Calculated properties

We ran HISS on a near-interface Ge dangling bond with three O back-bonds at GeO₂/Ge(001) (3.7 Å into the amorphous GeO2 from interface 2, total charge 0, reaction: Ge-H + HCl → Ge-Cl + H2) (remark: one path at one site in one model; the reactants have a lower arrangement; not checked against measurements) and found that its energy of the initial state relative to the neutral passivated site alone and HCl in the gas is -0.01 eV.